DFT results

## monoclinic CuGa$_5$Pd$_6$ (001) (#10), 6.1 Å film
DFT-PBEsol results
average DOS within approximately ±0.2 eV of the Fermi level: 0.487 states/eV per atom

## orthorhombic GeRhTa (010) (#62), 5.7 Å film
WC results
average DOS within approximately ±0.2 eV of the Fermi level: 0.772 states/eV per atom

## cubic PdTiZn$_2$ (#216)
optB88-vdW results
average DOS within approximately ±0.2 eV of the Fermi level: 0.517 states/eV per atom
mean carrier speed at the Fermi energy: 3.120 10⁵ m/s

## tetragonal Mg$_4$Pt$_5$Y (110) (#123), 9.4 Å film
r²SCAN+SOC results
average DOS within approximately ±0.2 eV of the Fermi level: 0.225 states/eV per atom

## IrRh (Pmmn), (110) surface, 11.0 Å film
r²SCAN+SOC results
average DOS within approximately ±0.2 eV of the Fermi level: 1.213 states/eV per atom

## linzhiite (FeSi$_2$), (001) slab, 10.2 Å film
DFT (LDA) results
average DOS within approximately ±0.2 eV of the Fermi level: 0.511 states/eV per atom

## GdPt2Ge2 (P4/nmm), (100) surface, 8.5 Å film
DFT-HSE06 results
average DOS within approximately ±0.2 eV of the Fermi level: 0.247 states/eV per atom
spin polarization around the Fermi energy: 11.04 %
largest on-site spin moment: 7.109 μB

## tetragonal Al$_5$Ni$_2$Pt$_2$Rh (#123)
DFT-r2SCAN results
average DOS within approximately ±0.2 eV of the Fermi level: 0.351 states/eV per atom